Computed values

With HSE06 hybrid DFT, we obtain for Te(P) in rhombohedral La8P3NS3 (R-3m) (1 in 6) a density of electronic states g(E) within roughly 0.4 eV on either side of the Fermi level of 0.530 states/eV per atom.
With r²SCAN+D3(BJ), we obtain for monoclinic Pt2Se3Te (Pm) a density of electronic states g(E) within roughly 0.4 eV on either side of the Fermi level of 0.282 states/eV per atom.
With vdW-DF-C09, we obtain for Co(Ru) in cubic Mo3Ru (Pm-3n) (25% Co) a density of electronic states g(E) within roughly 0.4 eV on either side of the Fermi level of 1.118 states/eV per atom, a M_tot per cell of 0.000 Bohr magnetons and a maximum local spin moment of 0.000 Bohr magnetons.
With DFT-LDA, we obtain for Sb(As) in monoclinic Ni5As (C2/m) (1 in 6) a density of electronic states g(E) within roughly 0.4 eV on either side of the Fermi level of 1.338 states/eV per atom.
Calculations on Zr(Ag) in L1₂-ordered Pt3Ag (1 in 8) with r²SCAN+SOC yield a density of electronic states g(E) within roughly 0.4 eV on either side of the Fermi level of 0.835 states/eV per atom.
With WC, we obtain for Ni3Ti-type TiPt3 a density of electronic states g(E) within roughly 0.4 eV on either side of the Fermi level of 0.563 states/eV per atom.
Calculations on orthorhombic Y2Ge3 (Immm) with HSE06 hybrid DFT yield a density of electronic states g(E) within roughly 0.4 eV on either side of the Fermi level of 0.284 states/eV per atom.
Calculations on tetragonal Pd9CuBi2 (P4/mmm) with vdW-DF3-opt2 yield a density of electronic states g(E) within roughly 0.4 eV on either side of the Fermi level of 0.686 states/eV per atom.
Calculations on V(Au)^0 in cubic Li2AuGe (F-43m) (32-atom cell) with r²SCAN+rVV10 yield a density of electronic states g(E) within roughly 0.4 eV on either side of the Fermi level of 0.266 states/eV per atom.
With PBEsol+SOC, we obtain for In3TiSn2O6 (C2/m) a density of electronic states g(E) within roughly 0.4 eV on either side of the Fermi level of 0.251 states/eV per atom, a maximum local spin moment of 0.648 Bohr magnetons and a highest atom-resolved orbital moment mL in absolute value of 0.008 Bohr magnetons.
Calculations on Ru(Rh) in cubic RhPdCuIn (F-43m) (1 in 8) with DFT (PBEsol) yield a density of electronic states g(E) within roughly 0.4 eV on either side of the Fermi level of 0.489 states/eV per atom.
With r²SCAN+SOC, we obtain for trigonal PdBiSe (P3m1) a density of electronic states g(E) within roughly 0.4 eV on either side of the Fermi level of 0.448 states/eV per atom.
Calculations on tetragonal NiAl2O4 (I41/amd) with SCAN+rVV10 yield a density of electronic states g(E) within roughly 0.4 eV on either side of the Fermi level of 0.430 states/eV per atom, a near-EF spin polarization of -100 % and a maximum local spin moment of 1.656 Bohr magnetons.
Calculations on Ti(i)^0 in cubic Ti4N (Pm-3m) (35-atom cell) with rev-vdW-DF2 yield a density of electronic states g(E) within roughly 0.4 eV on either side of the Fermi level of 0.978 states/eV per atom.
With BLYP, we obtain for Ti substituting for Ir in IrO2 (Pa-3) (1 in 16) a density of electronic states g(E) within roughly 0.4 eV on either side of the Fermi level of 0.576 states/eV per atom.
With HSE06 hybrid DFT, we obtain for Hf2C (Fd-3m) a density of electronic states g(E) within roughly 0.4 eV on either side of the Fermi level of 0.298 states/eV per atom.
With r²SCAN+SOC, we obtain for Hf(Sc) in rhombohedral Mg2Sc2Ag3 (R-3m) (1 in 8) a density of electronic states g(E) within roughly 0.4 eV on either side of the Fermi level of 0.567 states/eV per atom.
With DFT (PBEsol), we obtain for monoclinic TaV3N3 (C2/m) a density of electronic states g(E) within roughly 0.4 eV on either side of the Fermi level of 0.627 states/eV per atom and an energy of mixing ΔE_mix (reference states: V4N3 and Ta4N3, both in space group I4/mmm) of 30.71 meV/atom.
With mBEEF, we obtain for Nb substituting for Ti (13-fold site) in Ti9In3O2 (P-3m1) (1 in 18) a density of electronic states g(E) within roughly 0.4 eV on either side of the Fermi level of 0.896 states/eV per atom.
Calculations on hexagonal Zr4AuSnC2 (P-6m2) with r²SCAN+SOC yield a density of electronic states g(E) within roughly 0.4 eV on either side of the Fermi level of 0.490 states/eV per atom.
Calculations on V(Zn)^0 in orthorhombic Cu4ZnAl3 (Pmma) (32-atom cell) with r²SCAN+D3(BJ)-ATM yield a density of electronic states g(E) within roughly 0.4 eV on either side of the Fermi level of 0.195 states/eV per atom.
With HSEsol, we obtain for Mg(Sn)^0 (5-fold site) in tetragonal Sr2Mg4Sn3Bi (P-4m2) (30-atom cell) a density of electronic states g(E) within roughly 0.4 eV on either side of the Fermi level of 0.247 states/eV per atom.
With DFT (PBEsol), we obtain for a neutral Si-on-Zn antisite (4-fold site) in Ca2Zn6Si3 (P31m) (33-atom cell) a density of electronic states g(E) within roughly 0.4 eV on either side of the Fermi level of 0.199 states/eV per atom.
With DFT (PBEsol), we obtain for cubic TiMn4Al (F-43m) a density of electronic states g(E) within roughly 0.4 eV on either side of the Fermi level of 1.234 states/eV per atom.
With DFT (PBEsol), we obtain for CaLaY2C8 (Imma) a density of electronic states g(E) within roughly 0.4 eV on either side of the Fermi level of 0.226 states/eV per atom and an energy of mixing ΔE_mix (reference states: LaYC4 and CaYC4, both in space group P4/nmm) of 0.106 meV/atom.
Calculations on tetragonal Cs2WSBr5 (I4mm) with r²SCAN+SOC (remark: doubtful: the average over energy may be far from the value at the Fermi level itself, and can even change the other way) yield a density of electronic states g(E) within roughly 0.4 eV on either side of the Fermi level of 0.341 states/eV per atom.
Calculations on tetragonal Mn2Au10AlIn (I4/mmm) with DFT (PBEsol) yield a density of electronic states g(E) within roughly 0.4 eV on either side of the Fermi level of 0.453 states/eV per atom, a near-EF spin polarization of -31.54 %, a maximum local spin moment of 4.039 Bohr magnetons and an element-resolved orbital moment for the most magnetic element of -0.019 Bohr magnetons.
Calculations on tetragonal Ag10Zn2AsP (I4/mmm) with BEEF-vdW yield a density of electronic states g(E) within roughly 0.4 eV on either side of the Fermi level of 0.308 states/eV per atom and an energy of mixing ΔE_mix (reference states: Ag5ZnP and Ag5ZnAs, both in space group P4/mmm) of 0.707 meV/atom.
Calculations on Al(Fe) in trigonal Fe2Si3 (P-3m1) (1 in 18) with r2SCAN meta-GGA yield a density of electronic states g(E) within roughly 0.4 eV on either side of the Fermi level of 0.502 states/eV per atom.
Calculations on Se(O) in tetragonal Bi2CuO4 (P4/ncc) (1 in 16) with DFT (PBEsol) (remark: not the ground state; doubtful: the moment doesn't fit the electron count, so bands are partly filled on this k-mesh) yield a density of electronic states g(E) within roughly 0.4 eV on either side of the Fermi level of 0.192 states/eV per atom, a near-EF spin polarization of 26.97 %, a M_tot per cell of 3.616 Bohr magnetons and a maximum local spin moment of 0.523 Bohr magnetons.
With r²SCAN+rVV10, we obtain for Zn(Ni) in cubic RhPdNiAl (F-43m) (1 in 8) a density of electronic states g(E) within roughly 0.4 eV on either side of the Fermi level of 0.617 states/eV per atom, a near-EF spin polarization of -60.84 % and a maximum local spin moment of 0.893 Bohr magnetons.
Calculations on Ti substituting for Zr in HfZr2NbN4 (P4/mmm) (1 in 8) with TM yield a density of electronic states g(E) within roughly 0.4 eV on either side of the Fermi level of 0.341 states/eV per atom.